{"formula": "freestanding anatase (I41/amd) TiO2 (100) slab with 8 cation layers", "case": "2×1 surface supercell (72 Å²), each surface carrying 3 additional O as peroxo species", "xc": "r2SCAN+rVV10", "remark": "not checked against measurements; these methods wrongly put other TiO2 phases below rutile", "energy relative to the bulk rutile (P42/mnm) phase and free O2 at 0 K [meV per cation]": 389.3, "energy of the crystal that it was cut from relative to the bulk rutile (P42/mnm) phase [meV per cation]": -4.3}